DFT results

Formula, Symmetry, Theory, Result
Ti4BC3, Cm, DFT (r2SCAN), mean interatomic distance between boron and its 2 nearest neighbouring atoms 1.741 Å; mean interatomic distance between carbon and its 2 nearest neighbouring atoms 2.023 Å
yttrium lutetium boride (Y₃LuB₄), #8, DFT (r2SCAN), mean interatomic distance between boron and its 2 nearest neighbouring atoms 1.704 Å